DFT results

When Pr₄O₅Se in Pm is calculated with DFT-HSE06 (remark: 4f levels left out), the theoretical VBM–CBM gap is 3.98 eV.
We ran DFT-r2SCAN on Na₂ThTeO₆ in R3̄ and found that its net magnetic moment μ is 0.00 μB/atom.
When NaAsSe₂ in Cc is calculated with r²SCAN+rVV10, the ρ is 4.13 g/cm³, the decomposition energy (negative if stable) is -34 meV/atom and the cohesive energy is 3.04 eV per atom.
We ran r²SCAN+rVV10 on K₄BaP₂ in R3m and found that its cell volume per atom is 33.3 Å³/atom.
We ran DFT-r2SCAN on CaZn2P2 in P-3m1 and found that its κ_L along the highest-κ direction at 300 K (r2SCAN, BTE) is 7.08 W/(m·K), its phonon mean free path at 50% cumulative lattice thermal conductivity at 300 K (BTE, r2SCAN) is 49.4 nm, its isotopically pure average lattice thermal conductivity at 300 K (r2SCAN, BTE) is 6.53 W/(m·K) and its four-phonon contribution to the total scattering rate of heat-carrying phonons at 300 K (BTE, r2SCAN) is 7 %.
We ran DFT-HSE06 on TmAg₂SbS₄ in C2 (remark: 4f levels left out) and found that its theoretical VBM–CBM gap is 1.53 eV.
We ran r²SCAN+rVV10 on CaGaBr in P4/nmm and found that its ρ is 4.17 g/cm³, its cohesive energy is 3.49 eV per atom and its Fermi-level density of states is 0.395 per eV per atom.
When CaBiO2Cl in P21/m is calculated with DFT-r2SCAN, the high-frequency dielectric constant is 3.78, the lowest Γ-point optical vibrational wavenumber is 70 cm^-1, the highest phonon frequency at Γ with the non-analytical term correction is 621 cm^-1 and the mean polar phonon frequency is 110 cm^-1.
We ran HSE06+D3 on YCuTe₂ in P6₃mc and found that its net magnetic moment μ is 0.00 μB/atom.
When Dion–Jacobson layered perovskite CsBa₂Nb₃O₁₀ is calculated with DFT-r2SCAN (remark: or more), the m*_e along the heaviest axis is 50 m_0 and the m_h* along the heaviest direction is 50 m_0.
We ran r²SCAN+rVV10 on SrBiO₂Br in Cmcm and found that its net magnetic moment μ is 0.00 μB/atom.
When TeBr₂Cl₂ in P2/c is calculated with r²SCAN+rVV10, the theoretical Kane energy E_P of the lowest direct interband transition is 1.83 eV.
We ran DFT-r2SCAN on HgPb₅Sn₂ in P4/mmm and found that its net magnetic moment μ is 0.00 μB/atom.
We ran DFT-PBE on Li₃Pt₂Bi in P4̄m2 and found that its ρ is 8.46 g/cm³, its decomposition energy (negative if stable) is 253 meV/atom, its cohesive energy is 3.37 eV per atom and its Fermi-level density of states is 0.42 per eV per atom.
When Sn2TeSe in Pmn21 is calculated with r²SCAN with independent particles and G0W0's gap, where absorption reaches 1 per μm (remark: by direct transitions alone, 0.43 eV above the indirect gap), the absorption onset (α = 1 μm⁻¹) is 1.31 eV.
When Ti₃NbAs₂ in Immm is calculated with DFT-r2SCAN, the heat of formation is -0.88 eV per atom.
When Sr₂PtGaGe₂ in P6̄m2 (wavelength: 633, thickness: 10) is calculated with r²SCAN+rVV10, from the optical spectrum, the free-carrier plasma energy is 3.63 eV.
When ThZrBr₈ in C2 is calculated with r²SCAN+rVV10 with independent particles and HSE06's gap, where absorption reaches 1 per μm (remark: by direct transitions alone, 0.22 eV above the indirect gap), the absorption onset (α = 1 μm⁻¹) is 3.90 eV.
When Ag9Au7S8 in R-3m is calculated with DFT-HSE06, the theoretical E_g (direct) is 1.77 eV and the theoretical band gap with SOC is 1.73 eV.
When SrRhH₃ in Pm3̄m is calculated with isotropic Eliashberg theory in r²SCAN, the isotropic Eliashberg T_c (r2SCAN) is 0.0 K.
When Ba₆N₃HI₂ in P3̄m1 is calculated with G0W0 with spin-orbit coupling, the theoretical VBM–CBM gap is 2.07 eV.
When ThCr2Si2-type BaCu₂S₂ is calculated with r²SCAN+rVV10 with independent particles and HSE06's gap, where absorption reaches 1 per μm, the absorption onset (α = 1 μm⁻¹) is 1.42 eV.
When SnSe in R3̄m is calculated with HSE06+D3, the heat of formation is -0.42 eV per atom. As measured, SnSe (Pnma) has a formation enthalpy of -88.7 kJ/mol (298.15 K).
When BaSrPt₂ in P6̄m2 is calculated with r²SCAN+rVV10, the cell volume per atom is 28.5 Å³/atom.